## Al3B2As5 in Imm2, orthorhombic, (100) in-plane biaxial strain of +1.5%
PET-MAD-S 1.6+D3(BJ) (machine-learned potential) results
lowest zone-center optical phonon frequency (negative if imaginary): 86.21 1/cm